Simulation summary

compound	symmetry	system	method	remark	result
jacutingaite-type Pd2HgSe3	-	-	r2SCAN meta-GGA	-	ρ 8.50 g cm⁻³; decomposition energy (negative if stable) -23 meV/atom; cohesive energy (E_coh) 3.08 eV per atom; electronic density of states at the Fermi level N(EF) 0.14 per eV per atom
vanadium tungsten oxide V2WO6	P42/mnm	-	r2SCAN+U	-	magnetic moment per atom 0.0 μB/atom
potassium calcium antimonide KCaSb	Pnma	-	DFT (PBE)	-	magnetic moment per atom 0.0 μB/atom
strontium gallium phosphide Sr3GaP3	Cmce	-	r2SCAN+rVV10	-	ρ 3.82 g cm⁻³; decomposition energy (negative if stable) -47 meV/atom; cohesive energy (E_coh) 3.98 eV per atom
Mg2SeI2	Ibam	-	r2SCAN meta-GGA	-	ρ 3.90 g cm⁻³; decomposition energy (negative if stable) 109 meV/atom; cohesive energy (E_coh) 2.91 eV per atom
intermetallic Zr9Ni11	I4/m	-	DFT (PBE)	-	formation energy from the elements -0.4 eV per atom
lanthanum iron molybdenum oxide LaFeMoO6	P3	-	r2SCAN+U	-	highest magnetic moment on any atom 3.96 μ_B; Js 0.00 T; FM stabilisation energy against the most favourable competing order -2 meV per magnetic atom
PdCl3	Immm	-	HSE06 hybrid DFT	-	calculated VBM–CBM gap 0.2 eV
potassium tantalum selenide K3TaSe6	P1	-	DFT (PBEsol)	-	ρ 4.11 g cm⁻³
mercury nickel tungsten oxide Hg2NiWO6	P312	-	r2SCAN+U	the magnetic order is undecided	magnetic moment per atom 0.1 μB/atom
Cr4GeS8	F-43m	-	DFT (PBE)	-	formation energy from the elements -0.6 eV per atom
CaBeSiO4	I-4	-	HSE06 hybrid DFT	-	formation energy from the elements -3.0 eV per atom
silver titanium fluoride AgTiF6	C2	-	r2SCAN meta-GGA	-	calculated VBM–CBM gap 0.6 eV
scandium tantalum beryllium carbide Sc2Ta6Be2C9	R-3m	element: Be, temperature: 1600, vacancies: 2	PET-MAD, by classical dynamics	-	Arrhenius barrier E_act for Be diffusion at a vacancy fraction of 2% on Be sites, by MD with a universal ML force field 0.63 eV
yttrium manganese oxide Y2Mn7O10	Pm	-	r2SCAN+U	the magnetic order is undecided	highest magnetic moment on any atom 4.17 μ_B; Js 0.22 T; FM stabilisation energy against the most favourable competing order -129 meV per magnetic atom
NaAl2OF5	P4/mmm	-	HSE06 hybrid DFT	-	calculated lowest direct bandgap 7.44 eV
lithium gallium arsenide Li3GaAs2	Pn-3m	-	r2SCAN meta-GGA	-	magnetic moment per atom 0.0 μB/atom
NaLiTa2O6	Immm	-	DFT (PBEsol)	-	magnetic moment per atom 0.0 μB/atom
ZrGa	I41/amd	-	r2SCAN meta-GGA	-	shear modulus μ 83 GPa; Young's modulus E 203 GPa
CsLiCd3Te4	Cm	-	r2SCAN meta-GGA	-	calculated VBM–CBM gap 1.5 eV
palladium boride Pd4B	C222	nonmagnetic calculation	r2SCAN meta-GGA	-	calculated VBM–CBM gap 0.0 eV
CsRb2As	Pmmn	-	HSE06 hybrid DFT	-	calculated VBM–CBM gap 1.2 eV
Fe2CoIr	Fm-3m	-	r2SCAN+rVV10	-	ρ 11.98 g cm⁻³; decomposition energy (negative if stable) 28 meV/atom; cohesive energy (E_coh) 5.78 eV per atom; electronic density of states at the Fermi level N(EF) 0.64 per eV per atom
VCoGa8	Imma	-	r2SCAN meta-GGA	-	ρ 6.35 g cm⁻³; decomposition energy (negative if stable) 24 meV/atom; cohesive energy (E_coh) 3.37 eV per atom; electronic density of states at the Fermi level N(EF) 0.27 per eV per atom